First-principles data

r2SCAN with HSE06's shift run on amorphous Pb50Ti44Bi6 oxide (remark: a learned potential made the glass) finished: calculated optical band gap (Tauc) = 3.44 eV
r²SCAN run on amorphous Si–Y–Al–O–N (28.4 at.% Si, 9.1 at.% Y, 2 at.% Al, 34.5 at.% O and 26 at.% N) (remark: a learned potential made the glass) finished: static dielectric constant = 9.79
r2SCAN+rVV10 run on amorphous Zn–Ga–Ge–O (17.2 at.% Zn, 11.9 at.% Ga, 11.9 at.% Ge and 58.9 at.% O) (remark: a learned potential made the glass) finished: dens. = 5.109 g/cm³, elastic modulus = 86.9 GPa, avg. CN of cations = 4.50, average nearest-neighbor bond length = 1.910 Å, per-atom formation energy = -1.76 eV per atom
a learned potential run on amorphous Si20As15S65 finished: dens. = 2.080 g/cm³, number density n = 33.23 atoms/nm³, mean number of nearest neighbours per atom = 2.561
r²SCAN run on amorphous Si–Al–O (27 at.% Si, 7.6 at.% Al and 65.4 at.% O) (remark: a learned potential made the glass) finished: ΔE_form = -2.925 eV per atom
r²SCAN run on amorphous Sb42As11Se47 (remark: a learned potential made the glass) finished: static dielectric constant = 27.5
r2SCAN with HSE06's shift run on amorphous Si–Mg–O–N (32 at.% Si, 5.2 at.% Mg, 50.3 at.% O and 12.6 at.% N) (remark: a learned potential made the glass) finished: calculated optical band gap (Tauc) = 5.93 eV, real part of the refractive index at 633 nm = 1.612
r2SCAN with HSE06's shift run on amorphous AsSbSe (atomic ratio As:Sb:Se = 18:33:49) (remark: a learned potential made the glass; this method failed a lab check: Tauc gap, between like materials) finished: calculated optical band gap (Tauc) = 1.11 eV
r2SCAN with HSE06's shift run on amorphous Si–B–Al–O (14.8 at.% Si, 13.3 at.% B, 8.9 at.% Al and 63 at.% O) (remark: a learned potential made the glass) finished: calculated optical band gap (Tauc) = 7.23 eV, real part of the refractive index at 633 nm = 1.483
r²SCAN run on amorphous Ca₇Mg₃ (remark: a learned potential made the glass) finished: dens. = 1.593 g/cm³, mean number of nearest neighbours = 12.3, average nearest-neighbor bond length = 3.726 Å, per-atom formation energy = 0.0233 eV per atom
r2SCAN with HSE06's shift run on amorphous Ge5Se55S40 (remark: a learned potential made the glass; this method failed a lab check: Tauc gap, between like materials) finished: calculated optical band gap (Tauc) = 1.84 eV
r2SCAN+rVV10 run on amorphous Ta–La–Nb–Hf–O (16.8 at.% Ta, 5.5 at.% La, 4.9 at.% Nb, 3.4 at.% Hf and 69.4 at.% O) (remark: a learned potential made the glass) finished: dens. = 7.174 g/cm³, elastic modulus = 86.3 GPa, avg. CN of cations = 6.23, average nearest-neighbor bond length = 2.118 Å, per-atom formation energy = -3.22 eV per atom